Calculated properties

IrO<sub>2</sub> (iridium(IV) oxide) in P4<sub>2</sub>/mnm, one P atom captured by the Ir monovacancy
functional: r2SCAN
remark: not checked against measurements
log10 of the vacancies per host atom needed to trap half of the P (100 °C): -102.0
log10 of the vacancies per host atom needed to trap half of the P (400 °C): -56.7
log10 of the vacancies per host atom needed to trap half of the P (800 °C): -35.7